Task: estimate the RPBE ΔSCF on r2SCAN+rVV10 geometries result for a surface Mo atom (bonded to 10 Mo, and to Al of the adsorbate; level with the adsorbate-free surface's top heavy atom) beside reacted AlMe2Cl (split into C2H6Al (on Mo) and Cl (on Mo)) on bare Mo(110) (coverage 0.89 per nm²) (remark: its lab check passed, but had no case like this; other products may be lower).
Answer: Mo 3d5/2 core-level binding energy relative to EF (calibrated against one experimental peak) 227.61 eV and Mo 3d5/2 binding energy shift relative to the substrate peak -0.29 eV

Q: What does RPBE ΔSCF on r2SCAN+rVV10 geometries give for a Mo atom (bonded to 6 F, and to Ru of the surface) of intact adsorbed MoF6 on bare Ru(0001) (coverage 0.99 per nm²) (remark: its lab check passed, but had no case like this; its calibration, in a metal, may not carry over; at best metastable, as a reacted form is lower; less sure for a transition metal in a compound)?
A: The Mo 3d5/2 core-level binding energy relative to EF (calibrated against one experimental peak) is 230.26 eV.